Crystal  System  Functional  Remark  E(+3/+1) − EV in terms of the 4H-SiC valence band edge [eV]  E(+2/+1) − EV in terms of the 4H-SiC valence band edge [eV]
an O vacancy with added H near the interface of SiO2 on the polar faces of 4H-SiC  5.0 Å into the amorphous SiO2 from interface 1, the Si face, (0001), of 4H-SiC against SiO2  DFT-HSE06  one site in one model; one charge is only metastable; the passivant doesn't stay bonded at the defect; its depth differs with its charge; this method missed its lab check  -0.83  -1.95